Calculations on Cd2TeO in P-4m2 with vdW-DF-cx (remark: doubtful: it includes the strain energy of another functional's geometry) yield an excess enthalpy over a mechanical mixture of F-43m CdTe and F-43m CdO of 150.8 meV per atom.